Mg₄CaTe₅ (I4̄) by r2SCAN+rVV10 → mass that the first step gives off as Te 65.8 %